With G0W0 with spin-orbit coupling, we obtain for Al4SbAs3 (space group P-43m) a computed band gap Eg of 1.57 eV.
With r2SCAN, we obtain for La7Nb24VO72 (space group P1) a computed band gap Eg of 0.93 eV.
Calculations on ZnBe31O32 (space group Fmm2) with HSE06 yield a computed band gap Eg of 8.41 eV.
Calculations on Li5AlCl8 (space group Cmmm) with r2SCAN+rVV10 yield an enthalpy of formation of -2.05 eV/atom.
Calculations on the (211) Y4Ge3 surface (space group I-43d) with RPBE yield a DFT-RPBE adsorption energy Ead of molecularly adsorbed N2 of -0.40 eV.
With r2SCAN+rVV10, for its lowest face, we obtain for CdSn2As2 (space group R-3m) a γs of 0.51 J m⁻² and a Φ of 4.48 eV.
With r2SCAN, we obtain for Sr3CaO4 (space group Pm-3m) a rigidity modulus of 64 GPa and a Young's modulus of 157 GPa.
Calculations on ScS2 (space group C2/m) with r2SCAN yield a net spin moment of 0.00 μ_B/atom.
Calculations on the (10-11) beta-Nb2C surface with r2SCAN yield an E_vac − EF of 3.09 eV.
With r2SCAN+rVV10, we obtain for Sb2TeSe2 (space group R3m) a volumetric mass density of 6.05 g/cc, a formation energy with respect to competing phases of 9 meV per atom and a cohesive energy (E_coh) of 2.93 eV/atom.
With a learned potential, harmonic, on a structure that the potential relaxed and DFT didn't, we obtain for Y2NiF8 (space group C2/m) a lowest zone-center optical phonon frequency (MLIP, imaginary shown as negative) of 110 cm^-1, an ω_max(Γ) (MLIP, no LO-TO splitting) of 606 cm^-1, a lowest vibrational wavenumber among modes that double the unit cell (machine-learned force field, negative when imaginary) of -58 cm^-1, a wavenumber of the largest imaginary mode from a machine-learned force field (written as negative, 0 if absent) of -58 cm^-1 and a phonon ω_max (MLIP) of 642 cm^-1.
Calculations on BiAs2S4 (space group P1) with r2SCAN+rVV10 yield a rigidity modulus of 12 GPa and a Young's modulus of 31 GPa.
Calculations on the (331) Pd2AgBi surface (space group Fm-3m) with r2SCAN yield an E_vac − EF of 4.38 eV.
With a search for hops corrected in HSE06 (with a learned potential, which alone relaxed some or all structures), we obtain for 4H-BaMnO3 (space group P63/mmc) a lowest barrier to long-range interstitial Cu migration with the HSE06 hybrid functional of 2.70 eV.
Calculations on the point defect Vac_La⁰ in La2Pt4AlSi3 (space group P-4m2) (La-rich) with r2SCAN yield an E_form of 4.53 eV.
With rev-vdW-DF2, we obtain for PtGa8Ge3Br32 (space group C2/m) a net spin moment of 0.05 μ_B/atom.
With HSE06, we obtain for Hf5Al3C (space group P63/mcm) a computed band gap Eg of 0.00 eV.
Calculations on Tl2Fe2HfMo6O24 (space group P-1) with r2SCAN+U yield a volume of 16.6 Å^3/atom.
With PBEsol, we obtain for the (10-11) Zr3Ti2Si3 surface (space group P63/mcm) an E_surf of 2.35 J m⁻².
With a constant relaxation time in r2SCAN with spin-orbit coupling, we obtain for Ti4MoC5 (space group P63/mmc) (temperature: 300) an intrinsic (undoped) thermoelectric power at 300 K of -65 uV/K.
Calculations on La23HfAl72 (space group P-6m2) with r2SCAN yield a computed band gap Eg of 0.00 eV.
With r2SCAN+rVV10, we obtain for Ca4N2S (space group I41/amd) a net spin moment of 0.00 μ_B/atom.
With r2SCAN, we obtain for monoclinic Ag3VO4 a bulk modulus B of 71 GPa.
Calculations on La2UTe4 (space group I-42d) with r2SCAN+rVV10 yield an enthalpy of formation of -1.58 eV/atom.
Calculations on the (01-18) Ta3C2 surface (space group R-3m) with r2SCAN yield an E_surf of 2.61 J m⁻².
Calculations on Hg7Zn24SnSe32 (space group Cm) with HSEsol yield a volume of 23.9 Å^3/atom.
Calculations on the (10-10) Zr5CuBi3 surface (space group P63/mcm) with RPBE yield a H adsorption energy (RPBE) of -0.91 eV, a DFT-RPBE OH adsorption energy of -1.805 eV and a H adsorption energy minus OH adsorption energy (RPBE) of 0.89 eV.
With r2SCAN, we obtain for the (101) Ca2PtN2 surface (space group Immm) an E_vac − EF of 1.95 eV.
Calculations on Mg2CdZn2S5 (space group Cmc21) with HSE06 yield an enthalpy of formation of -1.17 eV/atom.
Calculations on Ti on Mg's site in zinc-blende MgSe (space group F-43m) with the study of a defect in HSE06 (with r2SCAN+rVV10's lattice and size correction) yield a HSE06 donor ionization energy of 1.63 eV and a distance of the deepest charge transition level from the closer band edge, calculated with HSE06 of 1.63 eV.
With r2SCAN+rVV10, we obtain for Ag2PbSe2S (space group Cmc21) a volume of 27.1 Å^3/atom.
With r2SCAN, we obtain for RbBi4Cu3W8O32 (space group P-1) a rigidity modulus of 40 GPa and a Young's modulus of 102 GPa.